Q: What does r2SCAN give for TiPt6Pd in P4/mmm (-2% biaxial strain in the (001) plane) (remark: doubtful)?
A: The strain energy per atom is 11.80 meV atom⁻¹.